{"formula": "La(SH)2Br", "sg": "P21/m", "xc": "r²SCAN", "average Bader charge of La [e]": 2.01, "average Bader charge of H [e]": -0.03, "average Bader charge of S [e]": -0.62, "average Bader charge of Br [e]": -0.71}
{"formula": "NbPd4Cu5", "sg": "P-1", "xc": "r²SCAN", "average Bader charge of Nb [e]": 1.38, "average Bader charge of Pd [e]": -0.44, "average Bader charge of Cu [e]": 0.07}
{"formula": "Y3NiAg2In3", "sg": "P-62m", "xc": "r²SCAN", "In 5s electron count per atom (filled states)": 1.2, "DOS-weighted average of E − EF over occupied In 5s states [eV]": -5.79, "In 5p electron count per atom (filled states)": 2.5, "DOS-weighted average of E − EF over occupied In 5p states [eV]": -2.37}
{"formula": "BaAu2SnSi", "sg": "P4/nmm", "xc": "r²SCAN", "average Bader charge of Ba [e]": 1.31, "average Bader charge of Au [e]": -0.93, "average Bader charge of Sn [e]": 0.17, "average Bader charge of Si [e]": 0.37}